## CH$_3$CNHC/Rh(111)
rev-vdW-DF2 results
nearest surface Rh distance from adsorbate C: 1.94 Å
max. C-N bond length (adsorbate): 1.43 Å
r(N–H) within the adsorbate: 1.03 Å
intra-adsorbate C–C bond length: 1.49 Å
r(C–H) within the adsorbate: 1.10 Å

## low quartz (SiO$_2$), arsenic substituting for silicon complexed with a vacant oxygen site, lowest-energy configuration for each charge state
HSE results
remark: the supercell may bias an open shell's anisotropy; it may have changed its form; not checked against measurements
change in defect formation energy at +2% biaxial strain in the (001) plane for charge state 0: -40 meV

## Ge (No. 227), under equibiaxial tensile strain in the (111) plane, relaxed along the normal
r²SCAN results
length of the most stretched Ge–Ge bond at 10% biaxial strain: 2.645 Å
length of the most stretched Ge–Ge bond at 12% biaxial strain: 2.685 Å
length of the most stretched Ge–Ge bond at 14% biaxial strain: 2.724 Å
length of the most stretched Ge–Ge bond at 16% biaxial strain: 2.765 Å
length of the most stretched Ge–Ge bond at 18% biaxial strain: 2.806 Å
length of the most stretched Ge–Ge bond at 20% biaxial strain: 2.849 Å

## gas-phase negative ion formation via e⁻ + CF$_3$CHF → CF$_3$CF⁻ + H, parent molecule: 1,2,2,2-tetrafluoroethyl radical
B2GP-PLYP-D3(BJ)//ωB97X-D3(BJ) results
remark: not checked against measurements
thermochemical reaction threshold ΔE(0 K): 2.29 eV

## SnNb3S6 (P6322), r2SCAN structure
PBEsol + Boltzmann transport with a constant relaxation time results
remark: the same calculation in r2SCAN missed its lab check on Hall coefficients for a constant mean free path; so anisotropic that a polycrystal's value can lie far from the mean
ordinary Hall coefficient for B ∥ a and ω$_{cτ}$ ≪ 1 at 295 K (R$_H$ < 0 for electrons): 4.72 ×10⁻¹⁰ m³/C
initial slope dρ_H/dB of the ordinary Hall resistivity at 295 K for B ∥ c (negative if electron-like): 14.2 ×10⁻¹⁰ m³/C
orientation-averaged normal Hall coefficient at 295 K (low field, negative for n-type conduction): 7.89 ×10⁻¹⁰ m³/C

## the reaction CHCCHCC* → CHCCH* + C2* on Mo(110)
rev-vdW-DF2 results
remark: the barrier may be too low, as DFT didn't follow the whole path
length of the breaking C-C bond at the TS: 2.06 Å
TS imaginary mode frequency with a frozen slab (absolute value): 126 cm^-1
net QTAIM charge on the adsorbate in the transition state: -2.78 e
ZPE correction to E$_a$,fwd: -0.07 eV

## Si$_{28}$B$_6$P$_4$O$_{75}$ model of BPSG with three B and two P for every 14 Si, one CH4 molecule, saddle-point configuration, bottleneck ring of one model cell (4 Si, 1 B, 2 P, 7 O), center-to-nearest-atom distance 1.94 Å in the undisturbed glass, minimum contact distance 2.14 Å (H···O)
r2SCAN+rVV10 results
remark: the glass is a bond-switching model
overall charge on the molecule by Bader partitioning: 0.00 e
maximum bond length in the molecule: 1.087 Å
maximum displacement magnitude among the glass matrix atoms: 0.67 Å
strain energy E$_{strain}$ of the host glass: 0.89 eV

## clean (110) surface of tungsten, surface W atom (bonded to 10 W, and to C of the adsorbate; level with the adsorbate-free surface's top heavy atom; one of 2 alike) beside reacted AlMe3 (split into CH3Al (on W) and 2 × CH3 (on W)), adsorbate coverage of 0.88 per nm²
PBEsol ΔSCF on r2SCAN+rVV10 geometries results
remark: its lab check passed, but had no case like this; other products may be lower
E$_B$(W 4f7/2) (E$_F$ = 0, calibrated to one experimental line): 31.22 eV
W 4f7/2 relative binding energy (substrate line set to zero): -0.17 eV